Computed values

ωB97M-V/SMD//B3LYP-D4 with no outer waters gives the [TeO₂F(OH)₃]²⁻ dianion in the aqueous phase (octahedral, singlet) a HOMO level of -9.904 eV, a lowest unoccupied molecular orbital (LUMO) energy (state may be diffuse) of 0.323 eV, a solvation free energy (continuum model) of -938.6 kJ mol⁻¹ and a dipole moment μ about the centre of mass of 6.13 D.